HfSiO4 (I41/amd), F on O's site next to N on O's site, charge -1, spin 1/2, about Cs symmetry, nucleus: O with 1 Si at 1.64 Å and 2 Hf at 2.07 to 2.34 Å, 2.88 Å from the atom with the most spin, mean of 2 alike | HSE06 (remark: this charge is never the stable one) | ¹⁷O isotropic hyperfine coupling constant: -46.0 MHz | anisotropic part b of the ¹⁷O hyperfine interaction (A∥ = a<sub>iso</sub> + 2b): -9.19 MHz | e²qQ/h for ¹⁷O: -2.93 MHz | asymmetry parameter of the electric-field-gradient (EFG) tensor: 0.88 | ∫(ρ↑ − ρ↓) dV over the atom's Voronoi cell: 0.067 electrons | N<sub>s</sub>↑ − N<sub>s</sub>↓ in the atom's PAW sphere: 0.005 electrons
HfZrO4 (Pc), Mg on Hf's site next to Ta on Hf's site, polar orthorhombic phase, Hf and Zr in alternate (001) planes, charge -2, spin 1/2, about C1 symmetry, nucleus: O with 1 Ta at 2.05 Å, 1 Zr at 2.13 Å and 1 Hf at 2.16 Å, 2.05 Å from the atom with the most spin | DD-PBE0 on HSE06 geometries | ¹⁷O isotropic hyperfine coupling constant: 3.93 MHz | anisotropic part b of the ¹⁷O hyperfine interaction (A∥ = a<sub>iso</sub> + 2b): -3.26 MHz | e²qQ/h for ¹⁷O: 2.55 MHz | ∫(ρ↑ − ρ↓) dV over the atom's Voronoi cell: 0.039 electrons
alpha-Al<sub>2</sub>O<sub>3</sub> (R-3c), Ga–Cl complex (Ga<sub>Al</sub>–Cl<sub>O</sub>), charge +2, spin 1/2, about C1 symmetry, nucleus: O with 3 Al at 1.87 to 2.04 Å and 1 Ga at 2.11 Å, 2.64 Å from the atom with the most spin | PBEsol on HSE06 geometries | ¹⁷O isotropic hyperfine coupling constant: -2.55 MHz | anisotropic part b of the ¹⁷O hyperfine interaction (A∥ = a<sub>iso</sub> + 2b): -6.15 MHz | ∫(ρ↑ − ρ↓) dV over the atom's Voronoi cell: 0.036 electrons
beta-Ga<sub>2</sub>O<sub>3</sub> (C2/m), Li–Fe complex (Li<sub>i</sub>–Fe<sub>Ga</sub>), charge +1, spin 5/2, on the Ga site with 6 O at a mean 2.00 Å, about C1 symmetry, nucleus: O with 2 Ga at 1.84 Å and 1 Fe at 1.95 Å, 1.95 Å from the atom with the most spin | r²SCAN on HSE06 geometries (remark: in a test radical the isotropic part was over 25% off the all-electron value) | ¹⁷O isotropic hyperfine coupling constant: -18.2 MHz | anisotropic part b of the ¹⁷O hyperfine interaction (A∥ = a<sub>iso</sub> + 2b): -1.76 MHz
rutile GeO<sub>2</sub> (P4<sub>2</sub>/mnm), Tc dopant on a Ge site (Tc<sub>Ge</sub>), charge -1, spin 1, about D2h symmetry, nucleus: O with 2 Ge at 1.84 Å and 1 Tc at 2.00 Å, 2.0 Å from the atom with the most spin, mean of 2 alike | PBEsol on HSE06 geometries | ¹⁷O isotropic hyperfine coupling constant: 5.02 MHz | anisotropic part b of the ¹⁷O hyperfine interaction (A∥ = a<sub>iso</sub> + 2b): -3.33 MHz | e²qQ/h for ¹⁷O: 6.87 MHz | ∫(ρ↑ − ρ↓) dV over the atom's Voronoi cell: 0.079 electrons
monoclinic HfO2 (P21/c), Nb on Hf's site next to Si on Hf's site, charge -2, spin 1/2, about C1 symmetry, nucleus: O with 1 Si at 1.68 Å and 2 Hf at 2.11 to 2.19 Å, 4.43 Å from the atom with the most spin | PBEsol on HSE06 geometries (remark: may be spin-contaminated) | ¹⁷O isotropic hyperfine coupling constant: 57.8 MHz | anisotropic part b of the ¹⁷O hyperfine interaction (A∥ = a<sub>iso</sub> + 2b): 7.72 MHz | e²qQ/h for ¹⁷O: -3.06 MHz | ∫(ρ↑ − ρ↓) dV over the atom's Voronoi cell: -0.049 electrons
MgO, vacancy–Ti complex (V<sub>Mg</sub>–Ti<sub>Mg</sub>), charge -1, spin 1/2, about Cs symmetry, nucleus: O with 5 Mg at 2.11 to 2.16 Å and 1 Ti at 2.14 Å, 2.14 Å from the atom with the most spin | DD-PBE0 on HSE06 geometries | ¹⁷O isotropic hyperfine coupling constant: 1.28 MHz | anisotropic part b of the ¹⁷O hyperfine interaction (A∥ = a<sub>iso</sub> + 2b): -0.67 MHz | e²qQ/h for ¹⁷O: -0.66 MHz | ∫(ρ↑ − ρ↓) dV over the atom's Voronoi cell: 0.004 electrons
zircon-type O<sub>4</sub>SiZr, oxygen divacancy (V<sub>O</sub>–V<sub>O</sub>), charge -3, spin 1/2, about C1 symmetry, nucleus: O with 1 Si at 1.70 Å and 2 Zr at 2.10 to 2.20 Å, 3.8 Å from the atom with the most spin | PBEsol on HSE06 geometries | ¹⁷O isotropic hyperfine coupling constant: -15.5 MHz | anisotropic part b of the ¹⁷O hyperfine interaction (A∥ = a<sub>iso</sub> + 2b): -1.80 MHz | ∫(ρ↑ − ρ↓) dV over the atom's Voronoi cell: 0.014 electrons
cubic O<sub>3</sub>Y<sub>2</sub>, Bi dopant on an Y site (Bi<sub>Y</sub>), charge -1, spin 1/2, on the Y site with 6 O at a mean 2.28 Å, about C3 symmetry, nucleus: O with 4 Y at 2.25 to 2.33 Å, 4.44 Å from the atom with the most spin, mean of 3 alike | DD-PBE0 on HSE06 geometries (remark: this charge is never the stable one) | ¹⁷O isotropic hyperfine coupling constant: -0.84 MHz | anisotropic part b of the ¹⁷O hyperfine interaction (A∥ = a<sub>iso</sub> + 2b): -0.23 MHz | e²qQ/h for ¹⁷O: -0.80 MHz | ∫(ρ↑ − ρ↓) dV over the atom's Voronoi cell: 0.002 electrons
Si2N2O (Cmc21), Al on Si's site next to P on Si's site, charge -1, spin 1/2, about C1 symmetry, nucleus: O with 2 Si at 1.61 to 1.62 Å, 3.88 Å from the atom with the most spin | r²SCAN on HSE06 geometries (remark: this charge is never the stable one; in a test radical the isotropic part was over 25% off the all-electron value) | ¹⁷O isotropic hyperfine coupling constant: -9.71 MHz | anisotropic part b of the ¹⁷O hyperfine interaction (A∥ = a<sub>iso</sub> + 2b): -0.83 MHz
monoclinic O<sub>2</sub>Zr (P2<sub>1</sub>/c), Ta–N complex (Ta<sub>Zr</sub>–N<sub>O</sub>), charge +1, spin 1/2, on the O site with 3 Zr at a mean 2.09 Å, about C1 symmetry, nucleus: O with 1 Ta at 1.93 Å and 2 Zr at 2.17 to 2.24 Å, 2.67 Å from the atom with the most spin | r²SCAN on HSE06 geometries (remark: this charge is never the stable one; in a test radical the isotropic part was over 25% off the all-electron value) | ¹⁷O isotropic hyperfine coupling constant: -18.1 MHz | anisotropic part b of the ¹⁷O hyperfine interaction (A∥ = a<sub>iso</sub> + 2b): -10.7 MHz
OZn, Mg–Cu complex (Mg<sub>Zn</sub>–Cu<sub>Zn</sub>), charge 0, spin 1/2, about C1 symmetry, nucleus: O with 1 Mg at 1.95 Å, 1 Cu at 1.97 Å and 2 Zn at 1.97 to 1.98 Å, 1.97 Å from the atom with the most spin | HSE06 | ¹⁷O isotropic hyperfine coupling constant: -11.9 MHz | anisotropic part b of the ¹⁷O hyperfine interaction (A∥ = a<sub>iso</sub> + 2b): -7.54 MHz | e²qQ/h for ¹⁷O: 2.37 MHz | asymmetry parameter of the electric-field-gradient (EFG) tensor: 0.53 | ∫(ρ↑ − ρ↓) dV over the atom's Voronoi cell: 0.038 electrons | N<sub>s</sub>↑ − N<sub>s</sub>↓ in the atom's PAW sphere: 0.002 electrons
alpha-quartz SiO2 (P3221), Ga on Si's site next to interstitial Na, charge +1, spin 1/2, about C1 symmetry, nucleus: O with 1 Si at 1.70 Å and 1 Ga at 1.97 Å, with the most spin | DD-PBE0 on HSE06 geometries (remark: HSE06, which gave the structure, may spread the hole too far) | ¹⁷O isotropic hyperfine coupling constant: -64.7 MHz | anisotropic part b of the ¹⁷O hyperfine interaction (A∥ = a<sub>iso</sub> + 2b): -136 MHz | e²qQ/h for ¹⁷O: -14.7 MHz | ∫(ρ↑ − ρ↓) dV over the atom's Voronoi cell: 0.911 electrons
tetragonal O<sub>3</sub>SrTi, Co dopant on a Ti site (Co<sub>Ti</sub>), charge +1, spin 1, about C1 symmetry, nucleus: O with 1 Ti at 1.88 Å, 1 Co at 1.99 Å and 3 Sr at 2.68 to 2.77 Å, 1.99 Å from the atom with the most spin | HSE06 (remark: a lower, rearranged state exists; some of the distortion may be the host's own) | ¹⁷O isotropic hyperfine coupling constant: -6.51 MHz | anisotropic part b of the ¹⁷O hyperfine interaction (A∥ = a<sub>iso</sub> + 2b): 0.53 MHz | e²qQ/h for ¹⁷O: -4.82 MHz | asymmetry parameter of the electric-field-gradient (EFG) tensor: 0.03 | ∫(ρ↑ − ρ↓) dV over the atom's Voronoi cell: -0.019 electrons | N<sub>s</sub>↑ − N<sub>s</sub>↓ in the atom's PAW sphere: 0.001 electrons
hexagonal La2O3 (P-3m1), Si on La's site next to interstitial O, charge 0, spin 1/2, about C1 symmetry, nucleus: O with 4 La at 2.31 to 2.54 Å, part of the defect, 5.75 Å from the atom with the most spin | r²SCAN on HSE06 geometries (remark: this charge is never the stable one; in a test radical the isotropic part was over 25% off the all-electron value) | ¹⁷O isotropic hyperfine coupling constant: 0.00 MHz | anisotropic part b of the ¹⁷O hyperfine interaction (A∥ = a<sub>iso</sub> + 2b): -0.07 MHz
rutile SnO2 (P42/mnm), Os on Sn's site, charge +3, spin 1/2, about D2h symmetry, nucleus: O with 3 Sn at 2.04 to 2.12 Å, 3.76 Å from the atom with the most spin, mean of 4 alike | DD-PBE0 on HSE06 geometries | ¹⁷O isotropic hyperfine coupling constant: -8.70 MHz | anisotropic part b of the ¹⁷O hyperfine interaction (A∥ = a<sub>iso</sub> + 2b): -3.33 MHz | e²qQ/h for ¹⁷O: 7.09 MHz | ∫(ρ↑ − ρ↓) dV over the atom's Voronoi cell: 0.019 electrons